{"compound": "fcc Ir(111) / 4 atomic planes of Mo2N (fcc metal with ordered N in half of its octahedral holes)(001) / fcc Ir(111) junction", "system": "listed from the bottom up, matched at 17:6:17 surface cells, strained by up to 2.1%, each crystal's close-packed rows turned from the last one's by 4° then 4°, the two leads aligned", "method": "LAK + Landauer transport", "remark": "the same calculation in r2SCAN missed its lab check on sharp joins of pure metals; an idealized interface; a layer is distorted or partly rebuilt; a lower structure may exist", "Sharvin-corrected specific resistance [fΩ m²]": 3.04, "mean electron reflectance [%]": 85.0, "Landauer–Büttiker conductance per unit area [×10¹⁵ S/m²]": 0.2791}
{"compound": "ferroelectric o-phase (Pca21) HfO₂ (001) layer between two grounded C-terminated TaC (111) contacts", "system": "8 cation planes thick, rock-salt TaC strained to fit the film, single domain, polarization counted from cubic fluorite", "method": "LDA on r2SCAN+rVV10 geometries", "remark": "not checked against measurements; an electrode reconstructed; an interface reacted", "through-thickness electric field in the film (positive along P, negative against it) [MV/cm]": 2.3}
{"compound": "indium-doped wurtzite Ga₀.₇₅Sc₀.₂₅N (2.08% of cation sites)", "system": "stress-free, one quasi-random Ga35Sc12InN48 cell", "method": "r2SCAN+rVV10", "remark": "not checked against measurements", "open-circuit LA velocity along c, vL^D [km s⁻¹]": 7.31}
{"compound": "gas-phase dissociative electron attachment e⁻ + SiF2(OiPr) → SiF2⁻ + OiPr", "method": "B2GP-PLYP-D3(BJ)//ωB97X-D3(BJ)", "remark": "not checked against measurements", "thermodynamic energy threshold E_thr at 0 K [eV]": 2.74}
{"compound": "gas-phase reaction AlMe3(SMe2) → AlMe3 + Me2S", "method": "a collision-limit estimate on CCSD(T)//PBE0-D3(BJ)", "remark": "not checked against measurements", "log10 of the upper limit to the high-pressure-limit rate constant (s⁻¹) at 200 °C": 10.0, "log10 of the upper limit to the high-pressure-limit rate constant (s⁻¹) at 300 °C": 11.3, "log10 of the upper limit to the high-pressure-limit rate constant (s⁻¹) at 400 °C": 12.2}
{"compound": "InSb", "space_group": "F-43m", "system": "shifted antiphase boundary on (110), after sliding sideways from the ideal structure, repeated every 30 Å", "method": "HSE06 on r2SCAN geometries", "remark": "not checked against measurements; the cell has little or no gap; a shift away from the gap comes only from the repetition", "computed narrowing of the energy gap Eg [eV]": 0.043, "valence band maximum relative to that of the perfect crystal [eV]": 0.118, "CBM shift relative to the perfect crystal [eV]": 0.075}
{"compound": "SiH3(NMe2) adsorbed on bare Cu2O(111)", "system": "coverage 0.81 per nm², intact", "method": "r2SCAN+rVV10", "remark": "at best metastable, as a reacted form is lower in r2SCAN+rVV10", "Bader net charge on the adsorbed molecule or its fragments [e]": 0.12, "VL shift upon adsorption [eV]": -0.89}
{"compound": "gaseous SiBrI2", "system": "name: bromodiiodosilyl radical", "method": "ωB97M-V without VV10//ωB97X-D3(BJ)", "dipole moment [D]": 0.40}
{"compound": "Mo (single atom) / free-standing pristine 1L 1T-SnS₂", "system": "where it lands", "method": "r2SCAN+rVV10", "remark": "the spin state depends on the k-mesh", "Hirshfeld magnetic moment of Mo [μB]": 1.93, "total spin moment of the cell [μB]": 4}
{"compound": "gas-phase ion-pair formation e⁻ + TeMeBr → TeMe⁺ + Br⁻ + e⁻", "method": "ωB97M-V//ωB97X-D3(BJ)", "remark": "not checked against measurements", "thermodynamic energy threshold E_thr at 0 K [eV]": 7.19}
{"compound": "β-Ga2O3", "space_group": "C2/m", "system": "Ni on Ga's site, on the Ga site with 6 O neighbours at a mean 2.00 Å, net spin 0 μB at charge +1 and 1 μB at charge 0", "method": "r2SCAN meta-GGA", "remark": "such values missed their lab check", "lattice relaxation energy in charge state +1, starting from the relaxed structure of charge state 0 [eV]": 0.82, "S (q = +1, from the q = 0 geometry)": 16, "effective harmonic phonon energy of the q = +1 potential energy curve in the +1/0 configuration coordinate diagram [meV]": 45, "lattice relaxation energy in charge state 0, starting from the relaxed structure of charge state +1 [eV]": 0.89, "S (q = 0, from the q = +1 geometry)": 18, "effective harmonic phonon energy of the q = 0 potential energy curve in the +1/0 configuration coordinate diagram [meV]": 42}
{"compound": "a shorted capacitor of wurtzite Ga0.67Sc0.33N (0001) between N-ended TiN(111) electrodes", "system": "8 cation planes thick, ordered alloy with zigzag chains of the rarer cation, rock-salt TiN strained to fit the film, abrupt single-domain model, planes counted from the interface that the polarization points away from", "method": "r2SCAN+rVV10", "remark": "not checked against measurements", "mean Bader charge per cation in cation plane 1 [e]": 1.70, "mean Bader charge per cation in cation plane 2 [e]": 1.71, "mean Bader charge per cation in cation plane 3 [e]": 1.70, "mean Bader charge per cation in cation plane 4 [e]": 1.70, "mean Bader charge per cation in cation plane 5 [e]": 1.70, "mean Bader charge per cation in cation plane 6 [e]": 1.70}
{"compound": "Ge1 Si3", "space_group": "P4̄m2", "system": "interstitial argon (Arᵢ), an ordered alloy", "method": "DD-RSH-CAM", "remark": "a lower state may be missing; this method missed its lab check", "sole stable charge state [e]": 0.00}
{"compound": "gas-phase electron-impact dissociative ionization RhClBr + e⁻ → Cl⁺ + RhBr + 2e⁻", "method": "PBE0-D3(BJ)//ωB97X-D3(BJ)", "remark": "not checked against measurements", "thermodynamic energy threshold E_thr at 0 K [eV]": 16.12}
{"compound": "clean TiN(100) surface", "system": "surface Ti atom (bonded to 5 N, and to Cl of the adsorbate; 0.1 Å below the adsorbate-free surface's top heavy atom) beside intact adsorbed AlMe2Cl, coverage 0.86 per nm²", "method": "r2SCAN+rVV10", "min. Ti-N bond distance [Å]": 2.05, "longest Ti–N bond length [Å]": 2.21, "bond length between surface Ti and adsorbate Cl [Å]": 2.63}
{"compound": "elemental silicon-I", "system": "rhenium on a lattice site (Re_Si), charge +1, spin 1, about Td symmetry, nucleus: Re with 4 Si at 2.41 Å, part of the defect and with the most spin", "method": "PBEsol on HSE06 geometries", "remark": "another electronic state than HSE06's; not a gapped ground state in this method", "atomic spin population (Voronoi partitioning) [electrons]": 0.425}
{"compound": "clean (111) facet of Cu", "system": "reaction RuO4 → RuO3* + O* at a full inhibitor layer of pivalic acid (bound by tBuCOOH → C5H9O2* + ½ H2; 3.4 per nm²), less one molecule per cell,, 1.48 nm² cell", "method": "r2SCAN+rVV10", "remark": "the inhibitors move aside, over an unknown barrier", "Bader net atomic charge of the reacting Ru at the saddle point [e]": 1.50, "Bader net atomic charge of the reacting O at the saddle point [e]": -1.02}
{"compound": "S substituting for Al at the metastable form of the coincidence interface of Al-terminated θ-CuAl2(001) with Ta-terminated WC-type TaN(0001)", "system": "one solute atom per 1.08 nm², matched at 3:15 surface cells, rotated by 15°, TaN strained by 0.1% and -3.7%", "method": "r2SCAN meta-GGA", "remark": "this method missed its lab check; an idealized interface, with no sites tried inside the TaN; the clean interface may be only metastable; the fracture surfaces are metastable; the host has moments that may be an artifact; the conductor would break within itself first", "Rice-Wang change in work of separation per solute atom, solute on the CuAl₂ fracture surface (negative if embrittling) [eV]": -2.53, "W_sep(segregated) − W_sep(clean) per unit area, solute on the CuAl₂ fracture surface [J/m2]": -0.38}
{"compound": "OH-terminated a-InGaZnO₄ with 1.7 HF/nm² adsorbed (rearranged structure)", "system": "removal of one surface atom as ZnF2(g), 1.16 nm² cell", "method": "HSE06//r2SCAN+rVV10", "remark": "not checked against measurements; a rebuilt layer, which a real surface needn't reach; an upper bound; one patch of a glass that a learned potential made", "energy required for removal at the least strongly held site found, any ligands being taken from the surface [eV]": 3.77}
{"compound": "free-standing SnO₂ in the rutile structure (P42/mnm, (110) slab, thickness = 4 cation layers)", "system": "2×1 cell, with 2 × (O replaced by NH) on each face per 43 Å² cell", "method": "r2SCAN+rVV10", "remark": "not checked against measurements; sensitive to the arrangement of H", "abs. face-to-face vacuum-level offset [eV]": 0.00, "ΔIP vs. bare film (bulk VBM reference, mean of both surfaces) [eV]": -1.67}
{"compound": "bulk Ge (Fd-3m) containing C_Ge defects at a site fraction of 1.56% (6.8×10²⁰ cm⁻³)", "system": "periodic array of neutral dopants, at the undoped r2SCAN lattice, no spin-orbit coupling, conduction band edge taken at L", "method": "LAK on r2SCAN geometries", "remark": "not checked against measurements", "free carriers per dopant in the host bands": 0.00}
{"compound": "bixbyite diindium trioxide", "space_group": "Ia3̄", "system": "magnesium-on-indium substitution (Mg_In), C2-symmetric In site, charge -1, no free-carrier scattering, 1e20 defects/cm³", "method": "HSE06 (partly with r2SCAN force constants) + T-matrix and Boltzmann transport", "remark": "the same calculation in r2SCAN missed its lab check on dopants that give free carriers", "lattice thermal conductivity κL at 300 K in the mass-only approximation for defect scattering [W/mK]": 12.3}
{"compound": "adatom of Se on free-standing puckered monolayer GeSe", "method": "rev-vdW-DF2", "remark": "not checked against measurements", "ΔHf (neutral, Δμ_Se = 0, bulk Se reference) [eV]": 0.62, "neutral defect formation energy (Ge-rich) [eV]": 0.91, "neutral defect formation energy (Se-rich) [eV]": 0.62}
{"compound": "Ru(EtCp)(dmpd) adsorbed on Ru(10-11)", "system": "dmpd: 2,4-dimethylpentadienyl", "method": "detailed balance with unit sticking on r2SCAN+rVV10//rev-vdW-DF2", "remark": "the same calculation in rev-vdW-DF2 missed its lab check on binding energies", "log10 of the desorption rate constant in s⁻¹ at 200 °C": -6.9, "log10 of the desorption rate constant in s⁻¹ at 300 °C": -2.5, "log10 of the desorption rate constant in s⁻¹ at 400 °C": 0.5}